Crystal; Symmetry; Functional; Bulk modulus B [GPa]
orthorhombic CaTa2O6 (calcium metatantalate); Pmc21, orthorhombic; r2SCAN meta-GGA; 133
orthorhombic Ca2Hg5In; Amm2, orthorhombic; r2SCAN+rVV10; 49
rhombohedral LiNbO2 (lithium niobite); R3m, rhombohedral; r2SCAN meta-GGA; 162
InCrNbO7; P-3; r2SCAN+rVV10; 52
tetragonal Hg3Bi; P4/mmm, tetragonal; r2SCAN meta-GGA; 29
orthorhombic ScTiN; Cmmm, orthorhombic; r2SCAN meta-GGA; 168
tetragonal Fe4Ni3Pt2; I4/mmm, tetragonal; r2SCAN meta-GGA; 205
monoclinic Ga15TcON15; Cm, monoclinic; r2SCAN meta-GGA; 188
KNi4Ge3; P4/mmm; r2SCAN meta-GGA; 60
triclinic CdAl3PbAs5; P1, triclinic; r2SCAN+rVV10; 66
Sr3Mg2RuO3; P4/nmm; r2SCAN+rVV10; 94
Ir2BeSi; P4/mmm; r2SCAN meta-GGA; 284
Sr2Si5N8; Pnma; r2SCAN meta-GGA; 165
rhombohedral Nb12Sb7Te21; R3m, rhombohedral; r2SCAN+rVV10; 101
hexagonal Pt6Pb2Si; P-62m, hexagonal; r2SCAN meta-GGA; 129
cubic Co21Ge2B6; Fm-3m, cubic; r2SCAN meta-GGA; 232
MgCdTe2; P-4m2; r2SCAN+rVV10; 40
tetragonal Mn15Ge5C4; P4/m, tetragonal; r2SCAN meta-GGA; 93
tetragonal CdZnGe2P4; I-4, tetragonal; r2SCAN meta-GGA; 79
orthorhombic La2ScZrN4; Pmma, orthorhombic; r2SCAN meta-GGA; 173
Heusler Ni2MnSn; Fm-3m, cubic; r2SCAN meta-GGA; 153
rhombohedral NaTi3C2O2; R-3m, rhombohedral; r2SCAN meta-GGA; 184
cubic Mg6GeO8; Fm-3m, cubic; r2SCAN meta-GGA; 151
rhombohedral Y7SbI24; R3, rhombohedral; r2SCAN+rVV10; 12